Calculated properties

DFT (PBE) gives Hf2NP (R-3m) a DOS near EF (about ±0.4 eV) of 0.259 states/eV per atom. DFT (PBEsol) gives A15 AlV3 (remark: doubtful) a DOS near EF (about ±0.4 eV) of 1.459 states/eV per atom and a spin polarization P close to the Fermi level of -4.73 %. DFT (PBE) predicts that Al substituting for Si in Co2FeSi (Fm-3m) (1 in 8) (remark: doubtful) has a DOS near EF (about ±0.4 eV) of 0.660 states/eV per atom and a spin polarization P close to the Fermi level of -40.42 %. DFT (PBE) gives LuS2Sc (P4/mmm) a DOS near EF (about ±0.4 eV) of 0.490 states/eV per atom, a highest phonon frequency at q = 0 for the cell used in the calculation of 307.5 cm^-1 and an E_mix (ref. ScS and LuS, both Fm-3m) of 4.126 meV atom⁻¹. vdW-DF-cx gives a sodium-for-zirconium substitution (NaZr) (site 3 of 3) in Hf3SnZr2 (Pmm2) (1-in-8 replacement) a DOS near EF (about ±0.4 eV) of 0.937 states/eV per atom. r2SCAN meta-GGA gives Ni2PdSb4 (C2/m) a DOS near EF (about ±0.4 eV) of 0.494 states/eV per atom. r2SCAN meta-GGA gives an indium-for-palladium substitution (InPd) in L10 PdZn (P4/mmm) (1-in-16 replacement) a DOS near EF (about ±0.4 eV) of 0.271 states/eV per atom. DFT-LDA gives a neutral tellurium-site vacancy (VTe) (next to 6 Ge) in GaGe2SbTe5 (P3m1) (36-site supercell) a DOS near EF (about ±0.4 eV) of 0.331 states/eV per atom. DFT (PBEsol) predicts that Cd substituting for Ga in SrCu2Ga (R-3m) (25% Cd) has a DOS near EF (about ±0.4 eV) of 0.470 states/eV per atom. DFT (PBE) predicts that Al substituting for Zn in CuZn (R-3m) (1 in 16) has a DOS near EF (about ±0.4 eV) of 0.262 states/eV per atom. DFT (PBEsol) predicts that a fluorine-for-oxygen substitution (FO) (next to 2 Mn) in Ba2FeMnO6 (P4/mmm) (4.17% F doping) has a DOS near EF (about ±0.4 eV) of 0.324 states/eV per atom, a spin polarization P close to the Fermi level of 31.16 %, a net μ_spin per cell of 27.59 Bohr magnetons and a max. atomic spin moment ms of 2.776 Bohr magnetons. WC predicts that a neutral C vacancy (site 1 of 3) in LiB2C4 (Amm2) (28-atom cell) has a DOS near EF (about ±0.4 eV) of 0.095 states/eV per atom. DFT (PBE) predicts that N substituting for C (site 1 of 2) in Si2CGe (P3m1) (1 in 8) (remark: doubtful) has a DOS near EF (about ±0.4 eV) of 0.190 states/eV per atom. r2SCAN meta-GGA predicts that Al6NiRu (P-6m2) has a DOS near EF (about ±0.4 eV) of 0.273 states/eV per atom. RPBE gives MoSi4TaV2 (Pmm2) a DOS near EF (about ±0.4 eV) of 0.608 states/eV per atom. PBE+D3 gives a mercury-for-gallium substitution (HgGa) (12-fold site) in ordered In0.25Al0.125Ga0.625 (Fmmm) (20% Hg doping) a DOS near EF (about ±0.4 eV) of 0.405 states/eV per atom.